First-principles data

compound  symmetry  system  theory  remark  Ea of the net-transport (non-tracer) diffusivity of Ir along b at 300 °C [eV]  base-10 logarithm of the net-transport diffusion coefficient of iridium along [010], as distinct from its tracer value, in cm²/s at 100 °C  base-10 logarithm of the net-transport diffusion coefficient of iridium along [010], as distinct from its tracer value, in cm²/s at 300 °C  base-10 logarithm of the net-transport diffusion coefficient of iridium along [010], as distinct from its tracer value, in cm²/s at 400 °C  D0 of Ir for net transport (not tracer), ∥ b [cm²/s]  activation volume for net-transport (non-tracer) diffusion of Ir along the b axis [atomic volumes]
iridium monosilicide (IrSi)  Pnma  off-stoichiometric, +0.2 at.% Ir  r²SCAN + transition-state theory with r²SCAN vibrations  this method missed its lab check on diffusion in compounds; the perfect crystal would probably distort at 0 K; the crystal distorts easily, so it may depend on the cell; may not be converged with the cell's size; a lower path may exist  1.21  -23.3  -17.6  -16.0  1e-07  0.78